RPBE ΔSCF on r2SCAN+rVV10 geometries predicts that a surface Ta atom (bonded to 5 N, and to C of the adsorbate; 0.6 Å below the adsorbate-free surface's top heavy atom; one of 2 alike) beside intact adsorbed benzene on distorted cubic TaN(100) without adsorbates (areal coverage of 0.65 per square nanometer) (remark: its lab check passed, but had no case like this; the thin slab distorts; the surface is metastable, as it has a lower form; the slab is probably too thin, so it may be 0.4 eV off) has a Ta 4f7/2 relative binding energy (substrate line set to zero) of -0.25 eV.